{"compound": "bare anatase TiO2(101)", "system": "ordered monolayer of the phosphonic acid C12H24F3O3P (R-PO(OH)2 → RPO3H* + H*, R = 12,12,12-trifluorododecyl, H* on a surface anion), 3.88 molecules per nm², 3 per cell", "method": "rev-vdW-DF2", "remark": "this kind of calculation missed its lab check; protons moved, so the layer isn't quite the equation's product", "monolayer thickness (from the uncoated surface's top atom to the molecules', not counting H) [Å]": 14.5}
{"compound": "Ag(111) (clean surface)", "system": "ordered monolayer of the alkyne C12H5F17 (R-C≡CH → RCC* + ½ H2, R = 1H,1H,2H,2H-perfluorodecyl), surface density 2.32 molecules per nm², 1 in each cell", "method": "rev-vdW-DF2", "remark": "this kind of calculation missed its lab check", "monolayer thickness (from the uncoated surface's top atom to the molecules', not counting H) [Å]": 10.7}
{"compound": "Cu(100) (clean surface)", "system": "ordered monolayer of the carboxylic acid C13H23F3O2 (R-COOH → RCOO* + ½ H2, R = 12,12,12-trifluorododecyl), surface density 3.94 molecules per nm², 1 in each cell", "method": "rev-vdW-DF2", "remark": "this kind of calculation missed its lab check", "monolayer thickness (from the uncoated surface's top atom to the molecules', not counting H) [Å]": 13.9}
{"compound": "Ta(110) (clean surface)", "system": "ordered monolayer of the alcohol C18H38O (R-OH → RO* + ½ H2, R = octadecyl), surface density 5.21 molecules per nm², 2 in each cell", "method": "rev-vdW-DF2", "remark": "this kind of calculation missed its lab check", "monolayer thickness (from the uncoated surface's top atom to the molecules', not counting H) [Å]": 22.5}
{"compound": "bare WC(0001), ending in W", "system": "ordered monolayer of the phosphonic acid C8H19O3P (R-PO(OH)2 → RPO3H* + ½ H2, R = octyl), surface density 4.55 molecules per nm², 1 in each cell", "method": "rev-vdW-DF2", "remark": "this kind of calculation missed its lab check", "monolayer thickness (from the uncoated surface's top atom to the molecules', not counting H) [Å]": 11.3}
{"compound": "Rh(111) (clean surface)", "system": "ordered monolayer of the amine C8H19N (R-NH2 → RNH2*, R = octyl), surface density 5.36 molecules per nm², 1 in each cell", "method": "rev-vdW-DF2", "remark": "this kind of calculation missed its lab check", "monolayer thickness (from the uncoated surface's top atom to the molecules', not counting H) [Å]": 12.2}
{"compound": "alpha-phase Al2O3 with a clean exposed (1-102) plane", "system": "ordered monolayer of the sulfonic acid C10H5F17O3S (R-SO3H → RSO3* + H*, R = 1H,1H,2H,2H-perfluorodecyl, H* on a surface anion), surface density 2.74 molecules per nm², 2 in each cell", "method": "rev-vdW-DF2", "remark": "this kind of calculation missed its lab check", "monolayer thickness (from the uncoated surface's top atom to the molecules', not counting H) [Å]": 12.0}
{"compound": "Ir(111) (clean surface)", "system": "ordered monolayer of the carboxylic acid C12H22O2 (R-COOH → RCOO* + ½ H2, R = undec-10-enyl), surface density 3.93 molecules per nm², 1 in each cell", "method": "rev-vdW-DF2", "remark": "this kind of calculation missed its lab check", "monolayer thickness (from the uncoated surface's top atom to the molecules', not counting H) [Å]": 12.8}
{"compound": "adsorbate-free rutile-type GeO2(110)", "system": "ordered monolayer of the carboxylic acid C5H10O2 (R-COOH → RCOO* + H*, R = butyl, H* on a surface anion), surface density 2.8 molecules per nm², 1 in each cell", "method": "rev-vdW-DF2", "remark": "this kind of calculation missed its lab check; sensitive to the slab's thickness", "monolayer thickness (from the uncoated surface's top atom to the molecules', not counting H) [Å]": 3.1}